According to r2SCAN meta-GGA, the lithium rhodium hydride Li10Rh2H7 (space group No. 164) (remark: the magnetic order is undecided) has a max. atomic moment of 0.23 Bohr magnetons, a μ0M of 0.00 T, a magnitude of the spin polarisation P at the Fermi energy of 0.00 % and an energy change from FM to the most stable non-FM ordering of -1 meV per magnetic atom. According to r2SCAN meta-GGA, the chromium gallium germanide CrGa4Ge (space group No. 5) has a density of 6.05 g/cm^3, a signed distance to the hull of all other phases (positive above) of 50 meV atom⁻¹, a cohesion energy of 3.16 eV atom⁻¹ and a total density of states (TDOS) at EF of 0.13 per eV per atom. At the r2SCAN meta-GGA level, ThMn2Ga2 intermetallic (space group No. 139) shows a max. atomic moment of 3.71 Bohr magnetons, a μ0M of 0.00 T, a magnitude of the spin polarisation P at the Fermi energy of 0.00 % and an energy change from FM to the most stable non-FM ordering of -161 meV per magnetic atom. At the r2SCAN meta-GGA level, Be10Si3O16 (space group No. 31) shows a density of 3.02 g/cm^3, a signed distance to the hull of all other phases (positive above) of 66 meV atom⁻¹ and a cohesion energy of 6.27 eV atom⁻¹. At the a learned potential, on a structure that the potential relaxed and DFT didn't level, the niobium iron sulfide Nb3Fe3S (space group No. 227) shows an equilibrium volume V0 from ML force field relaxation only (no DFT relaxation) of 15.03 A^3/atom, an E_f (MLIP energy and geometry, not DFT-relaxed) of -0.255 eV atom⁻¹ and a ML-potential decomposition energy (negative if stable, structure relaxed by the potential and not by DFT) of 119 meV atom⁻¹. At the r2SCAN meta-GGA level, Ge5SiO12 (space group No. 2) shows a density of 6.03 g/cm^3, a signed distance to the hull of all other phases (positive above) of 68 meV atom⁻¹ and a cohesion energy of 5.18 eV atom⁻¹. According to r2SCAN meta-GGA, the strontium lanthanum arsenide Sr3La2As4 (space group No. 12) has a density of 4.82 g/cm^3, a signed distance to the hull of all other phases (positive above) of 40 meV atom⁻¹, a cohesion energy of 4.28 eV atom⁻¹ and a total density of states (TDOS) at EF of 0.03 per eV per atom. At the r2SCAN meta-GGA level, NbV3Cr4Al4 intermetallic (space group No. 99) shows an average volume per atom of 14 A^3/atom. At the r2SCAN meta-GGA level, the scandium iron telluride Sc6FeTe2 (space group No. 189) shows a formation energy of -0.7 eV atom⁻¹. At the r²SCAN+rVV10 level, the bismuth vanadium telluride Bi2VTe5 (space group No. 6) shows a theoretical band-gap energy of 0.3 eV. According to r2SCAN meta-GGA, the hafnium tungsten oxide HfWO4 (space group No. 14) has a density of 10.44 g/cm^3, a signed distance to the hull of all other phases (positive above) of 39 meV atom⁻¹ and a cohesion energy of 7.20 eV atom⁻¹. According to r2SCAN meta-GGA, Ag3ScGeO5 (space group No. 36) has an average volume per atom of 13 A^3/atom. According to HSE06 hybrid DFT, BaTi(BO3)2 (space group No. 163) has a theoretical band-gap energy of 4.2 eV. At the HSE06 hybrid DFT level, K6MgSi8 (space group P212121) shows a theoretical band-gap energy of 2.3 eV. At the DFT (PBEsol) level, the (12-32) V12Cu3Ga4AlN4 surface (space group No. 146) shows a surface energy σ of 2.8 J m-2. According to HSE06 with spin-orbit coupling, the thorium telluride ThTe2 (space group No. 62) has a HSE06 direct–fundamental gap difference including SOC of 0.00 eV and a spin–orbit lowering of the HSE06 gap Eg of 0.31 eV.